First-principles data

heteroepitaxial Si₀.₅Ge₀.₅ on Si(001) constrained to the substrate's in-plane lattice constant, Si atom (bonded to 2 Si at 2.36 Å and 1 Ge at 2.47 Å; 2.1 Å from the defect's centre; 0.7 Å into the Si from the interface) at a Ge vacancy (charge -1; spin moment 1 μB; 0.7 Å into the Si0.5Ge0.5 from the interface) in a stack | PBEsol ΔSCF on HSE06 geometries (remark: atoms' shifts narrowly missed their lab check; one small model of the interface; includes a wider rearrangement of the stack; atoms move off their sites; the frozen core made Si's shifts 12% too large in test molecules) | initial-state part of the defect-induced Si 2p BE shift (same atom, with vs. without the defect): -0.40 eV | final-state contribution to the Si 2p core-level shift relative to the same atom without the defect: -0.37 eV
diamond cubic Si (Fd-3m), In on Si's site next to interstitial Ni, charge +1, atom: Si with 1 Ni at 2.32 Å, 3 Si at 2.33 to 2.36 Å and 1 In at 2.73 Å, 2.3 Å from the defect | r²SCAN ΔSCF (remark: such values missed their lab check; one k-point can split like atoms by about 0.3 eV; the frozen core may make Si's shifts 10 to 20% too large) | initial-state Si 2p binding-energy shift with respect to the pristine crystal: 0.37 eV